Simulation summary

r2SCAN+rVV10 run on chalcopyrite CuInTe₂(110) on top of orthorhombic Si₂CN₄(100) finished: work of separation W_sep = 0.692 J/m^2, shortest interatomic distance across the interface = 2.06 Å, interface dipole potential = -0.876 eV
r2SCAN+rVV10 with HSE06 band edges run on 6H SiC(0001)B with a hexagonal YGa₂(0001) overlayer (remark: this method failed a lab check: a barrier's change between two metals on one substrate) finished: n-type barrier height = 0.928 eV, p-type barrier height = 1.99 eV